Computed values

- diamond(111), with one H on each top C atom, ordered monolayer of the alkyne C10H18 (C-H* + R-C≡CH → C-CH=CHR*, R = octyl), 5.21 molecules per nm², 2 per cell: rev-vdW-DF2 (remark: not checked against measurements) SAM formation energy per molecule vs the unfunctionalized surface and gas-phase precursor (negative if exothermic) -1.84 eV, SAM formation energy per area vs the unfunctionalized surface and gas-phase precursor (favorable when negative) -9.6 eV/nm²
- amorphous In-Zn oxide (In:Zn = 2:1), Zn atom (bonded to 4 O at 1.90 to 1.99 Å), defect-free, quenched sample 7: r2SCAN (remark: such values missed their lab check; a learned potential made the glass) ⁶⁷Zn quadrupolar coupling constant C_Q 19.3 MHz, EFG asymmetry parameter η 0.43
- product complex of the gas-phase protolysis Cu(P(CH3)3)Cp + HCl → Cu(P(CH3)3)Cl + CpH, total electron spin 0: ωB97X-D3(BJ) r(Cu–C) of the scissile bond 2.09 angstrom, bond order (Mayer) of the Cu–C bond broken on going from reactants to products 0.91, r(H–Cl) of the scissile bond 2.95 angstrom, bond order (Mayer) of the H–Cl bond broken on going from reactants to products 0.02, Cu-Cl internuclear distance for the bond formed in going from reactants to products 2.22 angstrom, Mayer bond order of the Cu–Cl bond formed in the reaction 0.74
- OH-covered monoclinic HfO₂(1̄11) (2.3 terminal OH nm⁻², 2.3 bridging OH nm⁻²), band of the O-H stretch of OH bonded to two Hf (one mode per cell) at the reacting site after the step O-H* + O-MoO2Cl* → (O)2MoO2* + HCl (earlier: MoO2Cl2 binds at O-H and loses Cl as HCl), slab model with a cell area of 1.3 nm²: r2SCAN+rVV10 (remark: other bonds also changed, which the equation doesn't show; the product may have lower forms) average length of the stretching bonds 0.960 angstrom, longitudinal interatomic force constant (Cartesian IFC) of the bond 50.5 eV/Å²
- BBr₂Cl + HCl → BBrCl₂ + HBr (gas-phase protonolysis): ωB97M-V//ωB97X-D3(BJ) ΔH_rxn at 298 K -12.3 kJ mol⁻¹, reaction Gibbs free energy (T = 100 °C, p = 1 bar) -12.4 kJ mol⁻¹, reaction Gibbs free energy (T = 200 °C, p = 1 bar) -12.5 kJ mol⁻¹, reaction Gibbs free energy (T = 300 °C, p = 1 bar) -12.5 kJ mol⁻¹, reaction Gibbs free energy (T = 400 °C, p = 1 bar) -12.5 kJ mol⁻¹
- ZrSiO4 (space group I41/amd), P on Si's site, charge -2, spin 1/2, about C1 symmetry, nucleus: Zr with 8 O at 2.10 to 2.34 Å, 3.1 Å from the atom with the most spin: r2SCAN on HSE06 geometries (remark: this charge is never the stable one; the isotropic part is numerically unsure by about 3 MHz; the isotropic part lacks core polarization; in a test radical the isotropic part was over 25% off the all-electron value) isotropic hyperfine parameter a for zirconium-91 9.83 MHz
- corundum (aluminum(III) oxide), complex of F incorporated on the O sublattice and Hf incorporated on the Al sublattice, charge +1, spin 1/2, about C1 symmetry, nucleus: Al with 6 O at 1.81 to 1.99 Å, 3.55 Å from the atom with the most spin: r2SCAN on HSE06 geometries quadrupole coupling constant CQ(²⁷Al) -4.46 MHz, spin density integrated over the atom's Voronoi cell 0.005 electrons
- hydroxylated anatase TiO₂(001) surface (4.7 terminal OH/nm²), Ti atom (in C2H7O3Ti; bonded to 3 O, and to 2 O of the surface) of the adsorbed product of the step O-Ti(OMe)3* + H2O → O-Ti(OH)(OMe)2* + MeOH (earlier: Ti(OMe)4 monomer binds at O-H and loses OMe as MeOH), 0.78 nm⁻² coverage: HSE06 ΔSCF on r2SCAN+rVV10 geometries (remark: its lab check passed, but had no case like this; the real surface's full reconstruction is left out; the product may have lower forms; less sure for a transition metal in a compound) ΔBE(Ti 2p3/2) vs. the substrate peak -0.54 eV
- amorphous In-Ga oxide (In:Ga = 1:2), O atom (bonded to 2 In and 1 Ga; to 1 In and 2 Ga without the defect; 1.75 Å from the defect) at an O vacancy (charge +2; the missing O was bonded to 1 In and 2 Ga; nearest metals In at 2.1 Å, Ga at 2.2 Å, Ga at 2.4 Å, Ga at 3.0 Å and Ga at 3.7 Å): LAK on r2SCAN geometries (remark: such values missed their lab check; a learned potential made the glass; includes a lasting rearrangement of the glass) C_Q(¹⁷O) 4.99 MHz
- hexagonal boron nitride, complex of Be incorporated on the B sublattice and C incorporated on the B sublattice, Cs-symmetric defect with net charge 0, using measured cell parameters: RPBE smallest bond length r(C–N) at the defect centre 1.329 angstrom
- Re impurity at the coincidence-matched Mo(110)/bilayer-graphene heterointerface, area per solute 1.12 nm², commensurate at 16:22 surface cells, twist angle of 6.2°, in-plane strains of -0.1% and -2.6% in the graphene: r2SCAN+rVV10 (remark: not checked against measurements; an idealized interface, with no sites tried inside the graphene) free-surface segregation energy from a substitutional site in bulk Mo (negative if bound) (solute on the graphene fracture surface) 7.62 eV
- BiSbTe3 (space group P2/m), interstitial Pd, an ordered alloy, with the pure elements as reservoirs: rev-vdW-DF2 with HSE06 band edges (remark: an unsure finite-size correction; a lower state may be missing; not checked against measurements) defect formation energy with EF halfway between the VBM and CBM 0.17 eV, favoured charge state with the Fermi energy at the middle of the band gap 0.00 e
- the reaction Si2Cl6* → SiCl2SiCl3* + Cl* on Si-terminated NbSi2(10-12) precovered with 7.8 Cl per nm², 1.53 nm² cell: harmonic transition-state theory on optB88-vdW//rev-vdW-DF2 (remark: the same calculation in rev-vdW-DF2 missed its lab check on clean surfaces' barriers; the surface itself rearranges; the layer rearranges into a lower form than its reference; counts from the reactant's rearranged layer; only an estimate, as no saddle converged; may be too fast, as any rise to the separated fragments isn't counted) decadic logarithm of the forward rate coefficient in s⁻¹ at 200 °C -12.2, decadic logarithm of the forward rate coefficient in s⁻¹ at 300 °C -8.0, decadic logarithm of the forward rate coefficient in s⁻¹ at 400 °C -5.1
- Au (space group Fm-3m), interstitial C next to a vacancy of Au: PBEsol + defect scattering theory dρ_0/dc (c → 0) 10.0 μΩ cm per at.%
- H/Si(100)-(2×1) (1 H on each dimer atom), ordered monolayer of the alkene C9H10 (Si-H* + R-CH=CH2 → Si-CH2CH2R*, R = benzyl), grafting density 3.38 molecules/nm², 2 per simulation cell: rev-vdW-DF2 (remark: this kind of calculation missed its lab check; such changes were mostly too negative) ΔΦ (vacuum level shift, no band bending) -0.55 eV
- an O dangling bond (backed by one Si) near the interface of SiO2 on Si0.5Ge0.5(001) strained to Si, 5.3 Å into the amorphous SiO2 from interface 1, total charge 0, reaction: O-H → bare O + H on a nearby anion: HISS (remark: one path at one site in one model; not checked against measurements) energy barrier from the initial state to the transition state 3.08 eV, reverse barrier 0.52 eV, ΔE_rxn 2.57 eV
- 3C-carborundum (space group #216), W incorporated on the Si sublattice, charge-neutral, N↑ − N↓ = 2: HSE06 (partly with r2SCAN force constants) + T-matrix (remark: not checked against measurements; leaves out scattering by the defect's spin or reorientation; from a small supercell, whose images affect the defect strongly) lowest-lying phonon scattering resonance frequency, phase-shift derived, sharp or broad 3.1 THz
- α-quartz SiO2 (space group P3221), interstitial B, net spin 1 μB at charge 0 and 0 μB at charge -1, in a metastable form at charge -1: r2SCAN (remark: one charge is never the lowest (negative U); a lower electronic state was found; such energies were too low in their lab check) vertical optical transition energy for electron ionization at q = -1 3.85 eV, vertical luminescence energy for valence-band hole capture, initial defect charge -1 2.76 eV
- ordered Hf₀.₅Zr₀.₅O₂ (space group #7), Sr incorporated on the Hf sublattice, polar orthorhombic phase, Hf and Zr in alternate (001) planes, charge -1, spin 1/2, about C1 symmetry, nucleus: Sr with 8 O at 2.32 to 3.06 Å, part of the defect, 2.34 Å from the atom with the most spin: PBEsol on HSE06 geometries (remark: this charge is never the stable one) CQ(⁸⁷Sr) -53.8 MHz, spin density integrated over the atom's Voronoi cell 0.021 electrons
- Cu substituting for Ni at the coincidence interface of NiAl(110) with Ta-terminated WC-type TaN(0001), one solute atom per 1.51 nm², matched at 13:20 surface cells, rotated by 16.1°, TaN strained by 1.5% and -0.6%: PBEsol (remark: the same calculation in r2SCAN missed its lab check; an idealized interface, with no sites tried inside the TaN; the conductor would break within itself first) free-surface minus interface segregation energy per solute atom (Rice-Wang, negative = embrittling), with the solute on the TaN fracture surface 0.46 eV
- amorphous 3:1:1 indium-gallium-zinc oxide, metal atom (of those within 4 Å) whose 1s level changes most at interstitial H (charge +1): LAK on r2SCAN geometries (remark: such values missed their lab check; a learned potential made the glass) ⁷¹Ga nuclear quadrupole coupling constant C_Q (mean absolute value, 4 sites with Ga in that position) 21.0 MHz, lowest gallium-71 quadrupolar coupling magnitude C_Q across 4 sites where the atom is gallium 16.1 MHz, upper end of the range of unsigned ⁷¹Ga quadrupole couplings C_Q at 4 such gallium sites 26.6 MHz, standard deviation (1σ) of the magnitude of the ⁷¹Ga quadrupolar coupling constant C_Q over 4 sites where that atom is Ga 4.3 MHz
- SiO₂/GaN(11̄00) stack, Si atom (bonded to 1 H at 1.44 Å and 3 O at 1.59 to 1.60 Å; bonded to the added H; 1.9 Å into the amorphous SiO2 from the interface) at an N vacancy with added 2 H (charge 0; spin moment 1 μB; 0.3 Å into the amorphous SiO2 from the interface) in a stack: r2SCAN ΔSCF on HSE06 geometries (remark: atoms' shifts narrowly missed their lab check; one small model of the interface; the mean of any spin-split line; atoms move off their sites; a lower structure may be missing; the frozen core made Si's shifts 12% too large in test molecules) Si 2p core-electron binding energy shift (ΔCEBE), zeroed at the interior average of the amorphous SiO₂ film without the defect -0.90 eV
- perovskite SrZrO₃ with 2 Nb substituting for Zr and 1 Sr vacancy per 8 formula units, most stable configuration found, fully relaxed cell, P1 symmetry: r2SCAN+rVV10 (remark: not checked against measurements) proportion of the valence band edge derived from oxygen states 0.97, Nb contribution to the conduction band minimum 0.52, Zr contribution to the conduction band minimum 0.33, O contribution to the conduction band minimum 0.10, Sr contribution to the conduction band minimum 0.06
- antiferrodistortive strontium titanium trioxide, Ag incorporated on the Ti sublattice, spin-1 center in the -1 charge state, symmetry close to C1: HSE06 (remark: some of the distortion may be the host's own) net spin magnetization summed over all Ag sites 0.88 electrons, net spin magnetization summed over all O sites 1.02 electrons, net spin magnetization summed over all Sr sites -0.02 electrons, net spin magnetization summed over all Ti sites 0.12 electrons